Computed values

formula & symmetry & system & functional & density of states within about 0.2 eV of the Fermi level [states/eV per atom] \\
\hline
V5Ir & Cmmm & at 4 GPa & r²SCAN & 0.720 \\